PbSb2O6-type CaSb2O6 (P-31m) was studied in G0W0 with spin-orbit coupling, where its computed band gap Eg equals 5.60 eV. Experimentally, CaSb2O6 (P-31m) has a band gap of 3.6 eV (layered structure).
Within r2SCAN meta-GGA, Mg2RhGe (P63/mmc) is found to have a shear modulus G of 57 GPa and a modulus of elasticity in tension of 143 GPa.
Within r2SCAN+rVV10, Li2HgSnSe4 (Pc) is found to have a shear modulus G of 13 GPa and a modulus of elasticity in tension of 33 GPa.
Within r2SCAN meta-GGA, Nd4CuTe3 (Pm-3m) is found to have a crystallographic density Dx of 6.84 g/cc, an energy relative to competing phases of 99 meV/atom and a Fermi-level density of states of 0.77 per eV per atom.
Within GGA-PBEsol, Hf11N12 (P-1) is found to have a crystallographic density Dx of 13.08 g/cc, an energy relative to competing phases of -6 meV/atom and a Fermi-level density of states of 0.22 per eV per atom.
The (1 1 0) surface of Pt was studied in r2SCAN+rVV10, where its surface energy equals 2.36 J/m². Measurements on Pt (Fm-3m) find a mean surface energy of 2.28 J/m² (polycrystal).
Ga4GeC4 (P63mc) was studied in r2SCAN+rVV10, where its enthalpy of formation equals 0.46 eV atom⁻¹.
CaHf2N3 (Pnma) was studied in r2SCAN meta-GGA, where its net spin moment equals 0.00 μB per atom.